formula & system & theory & remark & (+2/+1) charge transition level above the VBM of amorphous InGaZn4O7 [eV] & depth of the (+2/+1) defect level below the conduction band edge of amorphous InGaZn4O7 [eV] & (+2/+1) charge transition level above the VBM of amorphous HfO2 [eV] & depth of the (+2/+1) defect level below the conduction band edge of amorphous HfO2 [eV] \\
\hline
interstitial O near the interface of amorphous HfO2 on amorphous InGaZn4O7 & 1.2 Å into the amorphous HfO2 from interface 1, bonded to 2 O at charge +2, bonded to 2 Hf + 1 Zn at charge -2 & HSE06 & one site in one model; a metastable level; the glass itself may hold the carrier; its depth differs with its charge; this method missed its lab check & 1.63 & 0.84 & 1.37 & 4.18 \\